Simulation summary

crystal	space group	case	functional	remark	result	expt.
AgMnInTe3	#1	-1.5% biaxial strain parallel to (100)	r2SCANh	-	largest local spin magnetic moment μ_spin 4.418 μ_B	-
Si3C2	Cm	+0.8% biaxial strain in the (001) plane	MEAM (force field)	doubtful: it relaxed to a cell whose proportions differ from the given one's by over 8%	volume per atom 12 Å3/atom	-
WRuAl2	#139	-	r²SCAN	-	calculated band-gap energy 0.0 eV	-
AuPd2Sn	#156	-	GGA-PBEsol	without LO-TO splitting	top zone-centre optical mode 205 cm-1	-
BaTaO3	P4/mmm	-	HISS+SOC	-	N(E) within ~0.4 eV of E_F 0.197 states/eV per atom	-
NbMoSi4	#12	-	WC	-	N(E) within ~0.2 eV of E_F 0.284 states/eV per atom	-
ZnSc2O4 spinel	-	-	rigid-ion Morse (force field)	without LO-TO splitting	top zone-centre optical mode 742 cm-1	-
MgScIrGe	F-43m	-	r²SCAN	-	volume per atom 16 Å3/atom	-
TiIrSi2	Pmn21	-	rSCAN	-	N(E) within ~0.2 eV of E_F 0.473 states/eV per atom	-
ordered Ba0.25Sr0.5Ca0.25Se	#65	(010)-plane biaxial strain: +1.5%, cell clamped out of plane	LDA	-	total energy per atom referenced to zero strain 4.651 meV per atom; direction-averaged in-plane stress σ_ip (positive for tension) 1.823 GPa	-
AgMg2Ga	#160	-	r²SCAN	doubtful	N(E) within ~0.2 eV of E_F 0.312 states/eV per atom	-
Na2YAsO4	#10	-	r²SCAN	-	volume per atom 13 Å3/atom	-
ordered MgSe0.5Te0.5	#166	-0.8% biaxial strain parallel to (0001)	WC	-	volume per atom 23 Å3/atom	-
LaGaF6	R-3	-	GGA-PBEsol	-	lowest zone-center optical phonon frequency (negative if imaginary) 46.24 cm-1; direction-averaged optical dielectric constant 2.133; orientationally averaged refractive index in the long-wavelength limit 1.461; birefringence Δn (n_e − n_o) 0.003	-
rutile SnO2	-	-	r2SCAN+SOC	-	calculated band-gap energy 1.8 eV	band gap = 3.6 eV (n-type)
SrTa2Pt2	#139	-	PET-OMat-S (machine-learned potential)	-	heat of formation -0.4 eV/atom	-
Au3Sn6BiSb2	#12	uniaxial strain ∥ [001]: +1.5%	r2SCAN+SOC	-	N(E) within ~0.4 eV of E_F 0.439 states/eV per atom	-
ordered Sn0.1Ge0.9	#160	-	HSE	-	volume per atom 24 Å3/atom	-
Pb6Se2S3	#5	-	r²SCAN	-	theoretical density 7.816 g/cc; mean nearest-neighbour distance 2.959 Å; length of lattice vector a 7.303 Å; unit cell dimension b 12.56 Å; c 7.352 Å; ∠(a, c) of the conventional cell 109.4 deg	-
GeSnSe2	C2/m	-	r²SCAN	-	length of lattice vector a 5.835 Å; unit cell dimension b 5.836 Å; c 5.833 Å; theoretical density 5.840 g/cc; mean nearest-neighbour distance 2.916 Å; mean separation ⟨d⟩ between germanium and its 6 closest neighbors 2.917 Å	-
IrO2	P42/mnm	-2% uniaxial strain along [110]	r²SCAN	-	average transverse strain 0.344 %	-
Zn2Ga2O5	R3m	-	r²SCAN	-	volume per atom 11 Å3/atom	-
Au3AgZn2	#123	-	LAK	-	N(E) within ~0.4 eV of E_F 0.238 states/eV per atom	-
HfNi2Si2	#139	-	TM	-	heat of formation -0.9 eV/atom	-
Y4Co4InGa	C2/m	-	WC	doubtful: it includes the strain energy of another functional's geometry	Y2Co2Ga–Y2Co2In mixing energy (Immm endmembers as reference) 14.95 meV per atom	-
Ba2Sb	#139	uniaxial strain ∥ [110]: -0.5%	r²SCAN	-	length of lattice vector a 5.233 Å; c 19.04 Å; theoretical density 5.049 g/cc; mean nearest-neighbour distance 3.578 Å; minimum distance from Ba to its nearest neighbors 3.541 Å; distance from Ba to its farthest first-shell neighbor 3.814 Å	unstrained Ba2Sb (La2Sb type, I4/mmm): a = 5.22, c = 18.46 Å (X-ray diffraction), density = 5.23 g/cm³ (X-ray diffraction)
ordered Cd0.25Hg0.25Zn0.5Te	#156	-	GGA-PBEsol	-	heat of formation -0.3 eV/atom	-
ZnNi2Ga	#225	-	AM05	without LO-TO splitting	top zone-centre optical mode 240 cm-1	-
Sr4TeSe3	R-3m	-	RS-DDH	-	calculated minimum direct band gap 3.599 eV	-
Y3InN	#221	+0.75% biaxial strain parallel to (001)	GGA-PBEsol	-	electrical resistivity at 300 K 23 μΩ·cm	-
Ca6ZrS8	#225	-	PET-OMat-S (machine-learned potential)	-	Hill shear modulus 33.19 GPa; aggregate Young's modulus Y (VRH) 81.74 GPa; elastic tensor component C11 105.8 GPa; elastic tensor component C12 23.22 GPa; elastic tensor component C44 28.67 GPa; Poisson's ratio (Voigt–Reuss–Hill average) 0.232	-
NaPtPS4	I4/mcm	at 1 GPa	LDA	-	volume per atom 20 Å3/atom	-